Ca-doped tetragonal (P42/nmc) HfO2 with Ca on 6.25% of cation sites and compensating vacancies on 3.12% of O sites, ε_xx = ε_yy = -2% referred to the polar phase's (111) plane, this phase's own lowest-energy orientation, one SQS realization, Hf30Ca2O62
functional: r²SCAN+rVV10
remark: this method missed its lab check; the tetragonal cell is distorted, and is tetragonal only on average
mean static dielectric constant at fixed strain: 22.1
zero-frequency out-of-plane permittivity, strain-clamped, with the fourfold axis roughly 55° from the film normal: 24.1
smallest principal component of the clamped static dielectric tensor: 20.0
intermediate principal static κ at fixed strain: 21.9
largest principal static ε_r at constant strain: 24.4